{"compound": "H replacing O in amorphous HfO₂ between platinum (111) electrodes", "system": "1.9 Å from the electrode's outer plane at interface 1, at a site bonded to 2 Hf + 1 Pt, 9.9×10¹³ per cm²", "method": "LAK", "remark": "one site in one model; the defect moves or rebonds away from this site; run without spin", "defect-induced gain in Bader electrons of the electrode": 1.47, "Bader charge on H [e]": 0.53}
{"compound": "Si on Al's site in a stack of amorphous Al2O3 between W(110) electrodes with 6.2 more O per nm²", "system": "3.1 Å from the electrode's outer plane at interface 1, in the amorphous Al2O3, at a site bonded to 4 O, 8.8×10¹³ per cm²", "method": "hybrid DFT (HSE06)", "remark": "one site in one model; unstable Bader basins", "defect-induced gain in Bader electrons of the electrode": 0.47, "Bader charge on Si [e]": 3.31}
{"compound": "H on O's site in a stack of amorphous HfO2 between TaN(001) electrodes with 4.8 more O per nm²", "system": "1.9 Å from the electrode's outer plane at interface 1, at a site bonded to 2 Hf + 1 Ta, 8.0×10¹³ per cm²", "method": "LAK", "remark": "one site in one model; the defect moves or rebonds away from this site", "defect-induced gain in Bader electrons of the electrode": 0.63, "Bader charge on H [e]": -0.56}
{"compound": "oxygen vacancy defect in an amorphous ZrO₂ capacitor with top and bottom TiN(001) electrodes and 5.2 more oxygen atoms per nm²", "system": "4.1 Å from the electrode's outer plane at interface 1, in the amorphous ZrO2, at a site bonded to 3 Zr, 8.6×10¹³ per cm²", "method": "LAK", "remark": "one site in one model; only metastable here", "defect-induced gain in Bader electrons of the electrode": 0.71}
{"compound": "oxygen vacancy defect in an amorphous Al₂O₃ capacitor with top and bottom TaN(001) electrodes and 4.8 more oxygen atoms per nm²", "system": "2.0 Å from the electrode's outer plane at interface 2, at a site bonded to 1 Al + 1 Ta, 8.0×10¹³ per cm²", "method": "LAK", "remark": "one site in one model; only metastable here", "defect-induced gain in Bader electrons of the electrode": 0.66}
{"compound": "N replacing O in amorphous SiO₂ between platinum (111) electrodes", "system": "1.3 Å from the electrode's outer plane at interface 1, at a site bonded to 2 Pt + 1 Si, 9.9×10¹³ per cm²", "method": "DFT (PBEsol)", "remark": "one site in one model", "defect-induced gain in Bader electrons of the electrode": -0.01, "Bader charge on N [e]": -1.20}
{"compound": "N substituting for O in an orthorhombic Hf₀.₅Zr₀.₅O₂ stack between TiN(111) electrodes with 5.6 nm⁻² excess O", "system": "1.3 Å from the electrode's outer plane at interface 2, at a site bonded to 3 Ti + 1 Zr, 6.3×10¹³ per cm²", "method": "LAK", "remark": "one site in one model", "defect-induced gain in Bader electrons of the electrode": -0.36, "Bader charge on N [e]": -1.79}
{"compound": "Ti replacing Al in amorphous Al₂O₃ between molybdenum (110) electrodes", "system": "2.6 Å from the electrode's outer plane at interface 1, at a site bonded to 4 O, 8.9×10¹³ per cm²", "method": "DFT (r2SCAN)", "remark": "one site in one model", "defect-induced gain in Bader electrons of the electrode": 0.34, "nearest-neighbour distance of the Ti atom (Ti–O) [Å]": 1.82, "Bader charge on Ti [e]": 2.04}
{"compound": "V_O in a monoclinic-HfO₂(010) stack between TiN(001) electrodes", "system": "4.4 Å from the electrode's outer plane at interface 2, in the monoclinic HfO2, at a site bonded to 4 Hf, 9.4×10¹³ per cm²", "method": "hybrid DFT (HSE06)", "remark": "one site in one model", "defect-induced gain in Bader electrons of the electrode": 0.01, "shortest Hf-Hf distance across the vacancy [Å]": 3.08}
{"compound": "H interstitial in an Pt(111)/amorphous ZrO₂/Pt(111) stack", "system": "2.2 Å from the electrode's outer plane at interface 1, 9.9×10¹³ per cm²", "method": "LAK", "remark": "one site in one model; run without spin", "defect-induced gain in Bader electrons of the electrode": 0.41, "Bader charge on H [e]": 0.57}
{"compound": "H in place of O in the a-HfO₂ stack between Ti₃AlC(001) electrodes", "system": "1.8 Å from the electrode's outer plane at interface 1, at a site bonded to 1 Al + 2 Hf, 7.2×10¹³ per cm²", "method": "DFT (PBEsol)", "remark": "one site in one model", "defect-induced gain in Bader electrons of the electrode": 0.40, "Bader charge on H [e]": -0.74}
{"compound": "Mg substituting for Si in a stack of amorphous SiO₂ sandwiched between Ru(0001) electrodes, with 1.1 nm⁻² of excess O", "system": "2.8 Å from the electrode's outer plane at interface 1, at a site bonded to 4 O, 10.5×10¹³ per cm²", "method": "DFT (r2SCAN)", "remark": "one site in one model", "defect-induced gain in Bader electrons of the electrode": -0.89, "nearest-neighbour distance of the Mg atom (Mg–O) [Å]": 1.86, "Bader charge on Mg [e]": 1.76}
{"compound": "substitutional Si_Al in the a-Al₂O₃-based stack between TiN(001) electrodes, O excess 5.2 nm⁻²", "system": "2.2 Å from the electrode's outer plane at interface 1, at a site bonded to 1 N + 5 O, 8.6×10¹³ per cm²", "method": "DFT (r2SCAN)", "remark": "one site in one model", "defect-induced gain in Bader electrons of the electrode": 0.35, "nearest-neighbour distance of the Si atom (Si–O) [Å]": 1.71, "Bader charge on Si [e]": 3.28}
{"compound": "Mo on Hf's site in a stack of monoclinic HfO2(010) between Mo(110) electrodes", "system": "2.2 Å from the electrode's outer plane at interface 1, at a site bonded to 1 Mo + 5 O, 9.4×10¹³ per cm²", "method": "DFT (PBEsol)", "remark": "one site in one model", "defect-induced gain in Bader electrons of the electrode": -0.93, "Bader charge on Mo [e]": 0.79}
{"compound": "F on O's site in a stack of amorphous SiO2 between TiN(001) electrodes with 1.7 more O per nm²", "system": "2.0 Å from the electrode's outer plane at interface 1, at a site bonded to 2 Si + 1 Ti, 8.6×10¹³ per cm²", "method": "hybrid DFT (HSE06)", "remark": "one site in one model", "defect-induced gain in Bader electrons of the electrode": -0.50, "Bader charge on F [e]": -0.89}
{"compound": "Al substituting for Hf in a stack of amorphous HfO₂ sandwiched between W(110) electrodes, with 6.2 nm⁻² of excess O", "system": "3.1 Å from the electrode's outer plane at interface 1, in the amorphous HfO2, at a site bonded to 7 O, 8.8×10¹³ per cm²", "method": "DFT (PBEsol)", "remark": "one site in one model", "defect-induced gain in Bader electrons of the electrode": -0.34, "Bader charge on Al [e]": 2.53}
{"compound": "F on O's site in a stack of orthorhombic Hf0.5Zr0.5O2 between W(001) electrodes with 6.0 more O per nm²", "system": "1.9 Å from the electrode's outer plane at interface 2, at a site bonded to 1 Hf + 2 W, 7.5×10¹³ per cm²", "method": "hybrid DFT (HSE06)", "remark": "one site in one model", "defect-induced gain in Bader electrons of the electrode": 0.50, "Bader charge on F [e]": -0.83}
{"compound": "Si on Hf's site in a stack of amorphous HfO2 and amorphous SiO2 between TiN(001) electrodes with 1.7 more O per nm²", "system": "3.4 Å from the electrode's outer plane at interface 1 (with the amorphous HfO2), in the amorphous HfO2, at a site bonded to 1 N + 6 O, 8.6×10¹³ per cm²", "method": "DFT (PBEsol)", "remark": "one site in one model", "defect-induced gain in Bader electrons of the electrode": -0.03, "Bader charge on Si [e]": 3.19}
{"compound": "Cl on O's site in a stack of amorphous SiO₂ between W(110) electrodes with 1.8 more O per nm²", "system": "2.2 Å from the electrode's outer plane at interface 1, at a site bonded to 1 Si + 2 W, 8.8×10¹³ per cm²", "method": "hybrid DFT (HSE06)", "remark": "one site in one model; the defect moves or rebonds away from this site", "defect-induced gain in Bader electrons of the electrode": -0.15, "Bader charge on Cl [e]": -0.61}
{"compound": "Al substituting for Si in a stack of amorphous SiO₂ sandwiched between Mo(110) electrodes, with 1.8 nm⁻² of excess O", "system": "3.2 Å from the electrode's outer plane at interface 1, in the amorphous SiO2, at a site bonded to 4 O, 8.9×10¹³ per cm²", "method": "LAK", "remark": "one site in one model", "defect-induced gain in Bader electrons of the electrode": -0.37, "Bader charge on Al [e]": 2.58}